Calculated properties

Ge₂TcO₆ (P2₁/c, monoclinic), (010) face by r2SCAN → ionisation energy 7.36 eV
In(OH)₃ (indium trihydroxide) (R3̄, rhombohedral) by r2SCAN+rVV10 → modulus of rigidity (G) 44 GPa, elastic modulus (E) 112 GPa
Ca₃Zr₄As₃ (P4/nbm, tetragonal) by r2SCAN → formation energy from the elements -0.88 eV/atom
Pd₇In₅ (P2/m, monoclinic) by derived from the RPA on formation and cohesion (on r2SCAN's orbitals) → RPA formation energy of the compound per In atom -1.43 eV
LiRh₂Al (Fm3̄m, cubic), (331) face by r2SCAN → WF 4.12 eV
SrCaZrTe₄ (P2/m, monoclinic) by r2SCAN → formation energy from the elements -1.53 eV/atom
Hf₂TaC₂N (P3m1, trigonal) by r2SCAN → total magnetic moment per atom 0.00 μB/atom
LaYIrO₅ (Cm, monoclinic) by r2SCAN → formation energy from the elements -2.62 eV/atom
Bi₄MnFe₃O₁₂ (Cc, monoclinic) by r2SCAN → atomic volume 12.4 A^3/atom
NaAuHfO₃ (C2/m, monoclinic) by r2SCAN → formation energy from the elements -2.36 eV/atom
Fe₂AlSb (P2₁, monoclinic) by r2SCAN+rVV10 → mass density 7.36 g/cm³, E_hull (compound itself excluded from the hull) 285 meV/atom, cohesive energy per atom 3.98 eV/atom, density of states at the Fermi level 0.33 per eV per atom
Ni₂WO₅ (P1̄, triclinic) by r2SCAN+rVV10 → mass density 7.55 g/cm³, E_hull (compound itself excluded from the hull) 29 meV/atom, cohesive energy per atom 5.86 eV/atom